Simulation summary

Task: estimate the r²SCAN+rVV10 result for Fd-3m germanium(100) covered by P4/nmm lead chlorofluoride (001), fit 3.
Answer: W<sub>sep</sub> 0.412 J/m2, shortest film–substrate distance 2.54 Å and interfacial dipole 0.264 eV

Task: estimate the r²SCAN+rVV10 result for Im-3m Na(100) on Fd-3m Ge(110), fit 4 (remark: this method failed a lab check: work of separation).
Answer: W<sub>sep</sub> 1.42 J/m2

Q: What does r²SCAN+rVV10 give for Imma zinc orthostannate (011) [spinel (111)] covered by C2/m alumina(100)?
A: The W<sub>sep</sub> is 1.48 J/m2 and the shortest film–substrate distance is 1.87 Å.

Q: What does r²SCAN+rVV10 give for P-3m1 hafnium ditelluride (0001) covered by P-3m1 tantalum hemicarbide (0001)?
A: The W<sub>sep</sub> is 1.58 J/m2, the shortest film–substrate distance is 2.77 Å and the work function of Ta<sub>2</sub>C minus that of HfTe<sub>2</sub> is 0.232 eV.

Task: estimate the r²SCAN+rVV10 result for P63/mmc Ti(10-10) on Pnma Sr2Sn(100) (remark: this method failed a lab check: work of separation).
Answer: W<sub>sep</sub> 1.59 J/m2

Q: What does r²SCAN+rVV10 give for Fm-3m SrF2(110) on I4/m Ba2CaWO6(112)?
A: The W<sub>sep</sub> is 1.20 J/m2, the shortest film–substrate distance is 2.30 Å and the interfacial dipole is -0.226 eV.

Q: What does r²SCAN+rVV10 give for I-42d copper indium diselenide (110) covered by I4/mmm tin(IV) fluoride (001)?
A: The W<sub>sep</sub> is 0.387 J/m2, the shortest film–substrate distance is 2.29 Å and the interfacial dipole is 1.85 eV.

Task: estimate the r²SCAN+rVV10 result for Pm-3m cesium lead bromide (100) covered by Pm-3m potassium zinc fluoride (100).
Answer: W<sub>sep</sub> 0.988 J/m2, shortest film–substrate distance 2.51 Å and interfacial dipole -0.305 eV

Q: What does r²SCAN+rVV10 give for P63mc ZnO(11-20) on P2/c GdTaO4(001)?
A: The W<sub>sep</sub> is 2.02 J/m2, the shortest film–substrate distance is 1.93 Å and the interfacial dipole is -0.891 eV.

Task: estimate the r²SCAN+rVV10 result for P-1 HZO(110) [baddeleyite (110)] covered by P4/nmm NaMgAs(101).
Answer: W<sub>sep</sub> 1.04 J/m2, shortest film–substrate distance 1.96 Å and interfacial dipole 0.0270 eV

Task: estimate the r²SCAN+rVV10 result for Fm-3m Al(110) on Fm-3m CdF2(110), fit 3 (remark: this method failed a lab check: work of separation).
Answer: W<sub>sep</sub> 1.62 J/m2

Q: What does r²SCAN+rVV10 give for P4/nmm LaOCl(001) on Fd-3m Ge(100)?
A: The W<sub>sep</sub> is 0.345 J/m2, the shortest film–substrate distance is 3.56 Å and the interfacial dipole is 0.893 eV.

Q: What does r²SCAN+rVV10 give for P6<sub>3</sub>/mmc boron nitride (0001) covered by P6<sub>3</sub>/mmc manganese arsenide (10-10) (remark: this method failed a lab check: work of separation)?
A: The W<sub>sep</sub> is 0.299 J/m2.

Task: estimate the r²SCAN+rVV10 result for F-43m gallium antimonide (110) covered by P-6m2 tungsten carbide (10-10), fit 2 (remark: this method failed a lab check: work of separation).
Answer: W<sub>sep</sub> 1.47 J/m2

Task: estimate the r²SCAN+rVV10 result for Fm-3m thorium mononitride (110) covered by P4<sub>2</sub>/mnm iridium oxide (100), fit 2.
Answer: W<sub>sep</sub> 6.80 J/m2, shortest film–substrate distance 1.84 Å and work function of IrO<sub>2</sub> minus that of ThN 3.10 eV

Task: estimate the r²SCAN+rVV10 result for I-42m silver zinc tin sulfide (001) covered by F-43m copper(I) chloride (100).
Answer: W<sub>sep</sub> 0.855 J/m2, shortest film–substrate distance 2.20 Å and interfacial dipole 0.730 eV

Task: estimate the r²SCAN+rVV10 result for scandium trialuminide (111) on aluminum fluoride (11−20) (remark: this method failed a lab check: a work of adhesion's change between two substrates).
Answer: W<sub>sep</sub> 0.380 J/m2, work of adhesion (lesser of the work of separation and twice the metal surface energy) 0.382 J/m2 and Young–Dupré contact angle 138 deg

Q: What does r²SCAN+rVV10 give for P-31c Ti<sub>3</sub>O(0001) covered by P-3m1 discandium carbide (0001)?
A: The W<sub>sep</sub> is 3.17 J/m2, the shortest film–substrate distance is 2.93 Å and the work function of Sc<sub>2</sub>C minus that of Ti<sub>3</sub>O is -0.520 eV.

Task: estimate the r²SCAN+rVV10 result for vanadium(110) on magnesium titanate (10−14) (remark: this method failed a lab check: a work of adhesion's change between two substrates).
Answer: W<sub>sep</sub> 2.45 J/m2, work of adhesion (lesser of the work of separation and twice the metal surface energy) 2.45 J/m2 and Young–Dupré contact angle 99.4 deg

Q: What does r²SCAN+rVV10 give for P42/mnm MgF2(100) on Pnma GeSe(100)?
A: The W<sub>sep</sub> is 0.213 J/m2, the shortest film–substrate distance is 2.94 Å and the interfacial dipole is 0.0352 eV.

Task: estimate the r²SCAN+rVV10 result for P-3m1 barium magnesium niobate (10-12) covered by Pm-3m potassium zinc fluoride (110), fit 3.
Answer: W<sub>sep</sub> 2.22 J/m2, shortest film–substrate distance 1.95 Å and interfacial dipole 0.469 eV

Task: estimate the r²SCAN+rVV10 result for P-3m1 Cs<sub>2</sub>PtC<sub>2</sub>(10-10) covered by Fm-3m sodium oxide (110), fit 2.
Answer: W<sub>sep</sub> 0.321 J/m2, shortest film–substrate distance 2.86 Å and interfacial dipole 0.836 eV

Task: estimate the r²SCAN+rVV10 result for I4<sub>1</sub>/a SrZnF<sub>4</sub>(112) covered by Fm-3m calcium fluoride (111).
Answer: W<sub>sep</sub> 1.15 J/m2, shortest film–substrate distance 1.98 Å and interfacial dipole -0.0811 eV

Q: What does r²SCAN+rVV10 give for Ta(110) on Al2O3(01−12) (corundum structure) (remark: this method failed a lab check: a work of adhesion's change between two substrates)?
A: The W<sub>sep</sub> is 2.04 J/m2, the work of adhesion (lesser of the work of separation and twice the metal surface energy) is 2.04 J/m2 and the Young–Dupré contact angle is 107 deg.

Task: estimate the r²SCAN+rVV10 result for Imma magnesium heptaboride (011) covered by P4/n strontium bromide (110).
Answer: W<sub>sep</sub> 0.742 J/m2, shortest film–substrate distance 2.11 Å and interfacial dipole -0.369 eV

Q: What does r²SCAN+rVV10 give for I-43d bismuth germanate (110) covered by Fm-3m sodium telluride (110)?
A: The W<sub>sep</sub> is 0.997 J/m2, the shortest film–substrate distance is 2.20 Å and the interfacial dipole is -0.342 eV.

Task: estimate the r²SCAN+rVV10 result for Fd-3m silicon(100) covered by P-31m strontium metaantimonate (10-12).
Answer: W<sub>sep</sub> 2.34 J/m2, shortest film–substrate distance 1.64 Å and interfacial dipole -0.211 eV

Task: estimate the r²SCAN+rVV10 result for Fm-3m magnesium oxide (100) covered by P6/mmm BaAg<sub>5</sub>(10-10) (remark: this method failed a lab check: work of separation).
Answer: W<sub>sep</sub> 0.640 J/m2

Task: estimate the r²SCAN+rVV10 result for P4/mmm potassium tetrachloropalladate(II) (001) covered by Fm-3m sodium bromide (110), fit 2.
Answer: W<sub>sep</sub> 0.214 J/m2, shortest film–substrate distance 2.76 Å and interfacial dipole 1.92 eV

Task: estimate the r²SCAN+rVV10 result for Fm-3m MgO(100) on P-3m1 CaCd2Sb2(10-11).
Answer: W<sub>sep</sub> 0.444 J/m2, shortest film–substrate distance 2.36 Å and interfacial dipole -0.886 eV

Q: What does r²SCAN+rVV10 give for Fm-3m Al(100) on P4/mmm K2PtCl4(111) (remark: this method failed a lab check: work of separation)?
A: The W<sub>sep</sub> is 0.686 J/m2.

Q: What does r²SCAN+rVV10 give for Fm-3m copper(110) covered by P6<sub>3</sub>/mmc rhenium(10-11), fit 3?
A: The W<sub>sep</sub> is 3.95 J/m2, the shortest film–substrate distance is 2.40 Å and the work function of Re minus that of Cu is 0.602 eV.